Computed values

single Y atom on free-standing monolayer 1H-MoS2 with one S of the top layer substituted by O, where it lands from below; r2SCAN+rVV10 (remark: this method missed its lab check); h above the central plane of the sheet -2.98 Å
W adatom on a free-standing 1H-WS2 monolayer with a nearest-neighbour S divacancy in the top layer, where it lands from below; r2SCAN+rVV10 (remark: this method missed its lab check); h above the central plane of the sheet -1.60 Å
single Zn atom on free-standing monolayer 1H-WS2 with one S of the top layer substituted by O, where it lands from below; r2SCAN+rVV10 (remark: this method missed its lab check); h above the central plane of the sheet -4.46 Å
one Re atom on free-standing monolayer 1H-WSe2 with one W vacancy, where it lands from below; r2SCAN+rVV10 (remark: this method missed its lab check); h above the central plane of the sheet 0.00 Å
W single atom + V_Se(top) in free-standing GaSe monolayer, where it lands from below; r2SCAN+rVV10 (remark: this method missed its lab check); h above the central plane of the sheet -1.31 Å
one Pt atom on free-standing monolayer GaSe with one Se vacancy in the upper face, where it lands from below; r2SCAN+rVV10 (remark: this method missed its lab check); h above the central plane of the sheet -2.22 Å
single K atom on suspended single-layer 1H-MoS2 with one V_S in the top face, where it lands from above; r2SCAN+rVV10 (remark: this method missed its lab check); h above the central plane of the sheet 3.26 Å
single Ti atom on free-standing monolayer 1H-WS2 with one S of the top layer substituted by O, at the transition state for passing through; r2SCAN+rVV10; h above the central plane of the sheet 0.64 Å; QB(Ti) 1.52 e; atomic moment of titanium by Hirshfeld analysis 0.00 μB; total spin magnetic moment 0 μB; distance of closest approach between Ti and O atoms 1.85 Å; distance of closest approach between Ti and S atoms 2.41 Å
one Nb atom on free-standing monolayer GaS with one S vacancy in the upper face, where it lands from above; r2SCAN+rVV10 (remark: this method missed its lab check; the atom pulls one of the sheet's from its place); h above the central plane of the sheet 2.85 Å
Al adatom on free-standing 1H-WS2 monolayer with a WS_3 vacancy cut from the upper face, one W removed with three of its S neighbours, where it lands from above; r2SCAN+rVV10 (remark: this method missed its lab check); h above the central plane of the sheet -0.06 Å
one Zr atom on suspended single-layer h-BN with a 21.8° tilt GB made of 5-7 rings, B-B bonded, at the transition state for passing through; r2SCAN+rVV10; h above the central plane of the sheet -0.08 Å; QB(Zr) 1.78 e; atomic moment of zirconium by Hirshfeld analysis 0.43 μB; total spin magnetic moment 2 μB; distance of closest approach between Zr and N atoms 2.03 Å; distance of closest approach between Zr and B atoms 2.12 Å
Pd adatom on a free-standing 1H-MoS2 monolayer with a single top-side S vacancy, biaxially stretched by 2%, where it lands from below; r2SCAN+rVV10 (remark: this method missed its lab check); h above the central plane of the sheet -2.76 Å
one K atom on free-standing monolayer 1H-WS2 with O in place of one S of the upper face, at the transition state for passing through; r2SCAN+rVV10; h above the central plane of the sheet -0.26 Å; QB(K) 0.61 e; atomic moment of potassium by Hirshfeld analysis 0.04 μB; total spin magnetic moment 1 μB; distance of closest approach between K and O atoms 2.21 Å; distance of closest approach between K and W atoms 2.29 Å
one Ar atom on free-standing monolayer h-BN with a single N vacancy, the relaxed defect's two sides differ, and one is called the upper, at the transition state for passing through; r2SCAN+rVV10; height above the sheet's mid-plane 0.05 Å; lateral distance from the defect center 0.04 Å; Bader effective charge of Ar -0.06 e; d_min(guest Ar–sheet B) 2.05 Å; pore widening, taken as the average in-plane shift of the nearest atoms away from the guest 0.49 Å; maximum displacement d_max of any atom in the sheet 1.13 Å
single Hf atom on suspended single-layer 1H-MoSe2 with one V_Se in the top face, where it lands from below; r2SCAN+rVV10 (remark: this method missed its lab check); h above the central plane of the sheet -2.91 Å
single Ni atom on suspended single-layer 1H-WS2 with one V_S in the top face, where it lands from below; r2SCAN+rVV10 (remark: this method missed its lab check); h above the central plane of the sheet -2.50 Å
single Zn atom on suspended single-layer 1H-MoS2 with one V_S in the top face, at the transition state for passing through; r2SCAN+rVV10; h above the central plane of the sheet -2.04 Å; QB(Zn) 0.82 e; atomic moment of zinc by Hirshfeld analysis 0.04 μB; total spin magnetic moment 0 μB; distance of closest approach between Zn and S atoms 2.13 Å; distance of closest approach between Zn and Mo atoms 2.61 Å
single Ta atom on freestanding 1T-HfSe2 monolayer with one Se vacancy in the top Se layer, where it lands from below; r2SCAN+rVV10 (remark: this method missed its lab check); h above the central plane of the sheet -1.95 Å
one Nb atom on free-standing monolayer 1H-MoS2 with O in place of one S of the upper face, at the transition state for passing through; r2SCAN+rVV10; h above the central plane of the sheet -0.93 Å; QB(Nb) 1.56 e; atomic moment of niobium by Hirshfeld analysis 0.18 μB; total spin magnetic moment 1 μB; distance of closest approach between Nb and O atoms 2.01 Å; distance of closest approach between Nb and S atoms 2.32 Å
Cu adatom on a free-standing 1H-MoS2 monolayer with a nearest-neighbour S divacancy in the top layer, where it lands from below; r2SCAN+rVV10 (remark: this method missed its lab check); h above the central plane of the sheet -2.70 Å
one Cu atom on free-standing monolayer 1H-TaS2 with one S vacancy in the upper face, where it lands from above; rev-vdW-DF2 (remark: the same calculation in r2SCAN+rVV10 missed its lab check); h above the central plane of the sheet 1.71 Å
one Sb atom on free-standing monolayer 1H-WS2 with two neighbouring S vacancies in the upper face, where it lands from above; r2SCAN+rVV10 (remark: this method missed its lab check); h above the central plane of the sheet 2.08 Å
one Fe atom on free-standing monolayer 1H-WSe2 with one Se vacancy in the upper face, at the transition state for passing through; r2SCAN+rVV10; h above the central plane of the sheet -1.87 Å; QB(Fe) 0.49 e; atomic moment of iron by Hirshfeld analysis 2.33 μB; total spin magnetic moment 2 μB; distance of closest approach between Fe and Se atoms 2.19 Å; distance of closest approach between Fe and W atoms 2.32 Å
Mg single atom + V_Se(top) in free-standing GaSe monolayer, where it lands from below; r2SCAN+rVV10 (remark: this method missed its lab check); h above the central plane of the sheet -3.56 Å
single W atom on freestanding 1T-HfSe2 monolayer with one Se vacancy in the top Se layer, where it lands from above; r2SCAN+rVV10 (remark: this method missed its lab check); h above the central plane of the sheet 1.99 Å
Ir single atom + V_Se(top) in free-standing InSe monolayer, where it lands from above; r2SCAN+rVV10 (remark: this method missed its lab check); h above the central plane of the sheet 2.61 Å
Cr single atom + V_S(top) in free-standing GaS monolayer, where it lands from above; r2SCAN+rVV10 (remark: this method missed its lab check); h above the central plane of the sheet 2.73 Å
one In atom on unsupported monolayer hexagonal BN containing a Stone-Wales defect, at the transition state for passing through; r2SCAN+rVV10 (remark: the atom heals the defect); h above the central plane of the sheet -0.18 Å; QB(In) 1.44 e; atomic moment of indium by Hirshfeld analysis 0.18 μB; total spin magnetic moment 1 μB; distance of closest approach between In and N atoms 1.96 Å; distance of closest approach between In and B atoms 2.25 Å
Na adatom on free-standing 1H-MoS2 monolayer with a MoS_3 vacancy cut from the upper face, one Mo removed with three of its S neighbours, where it lands from below; r2SCAN+rVV10 (remark: this method missed its lab check); h above the central plane of the sheet -2.80 Å
Se/h-BN (one atom on a free-standing monolayer with a single N vacancy), the relaxed defect's two sides differ, and one is called the upper, at the transition state for passing through; r2SCAN+rVV10; height above the sheet's mid-plane 0.06 Å; Bader effective charge of Se -1.25 e; magnetic moment in the PAW sphere of Se 0.01 μB; d_min(guest Se–sheet B) 1.82 Å; maximum displacement d_max of any atom in the sheet 1.74 Å; ΔE_def of the membrane 3.61 eV
one Fe atom on free-standing monolayer 1T-HfS2 with one S vacancy in the upper face, where it lands from below; r2SCAN+rVV10 (remark: this method missed its lab check); h above the central plane of the sheet -1.53 Å
single Ru atom on suspended single-layer 1H-MoTe2 with one V_Te in the top face, where it lands from below; r2SCAN+rVV10 (remark: this method missed its lab check); h above the central plane of the sheet -2.81 Å